Calculations on α-quartz SiO2(10-10) with 7.6 vicinal silanols per nm², after replacing 2.3 OH per nm² by F (lateral cell area of 1.31 nm²) with r2SCAN+rVV10 yield a number of broken back bonds in the cell of 0.
Calculations on HCl/anatase-TiO2(001) (coverage 3.1 nm⁻², clean starting surface) (lateral cell area of 1.28 nm²) with r2SCAN+rVV10 (remark: a rebuilt layer, which a real surface needn't reach; the starting surface has a lower form) yield a number of broken back bonds in the cell of 3.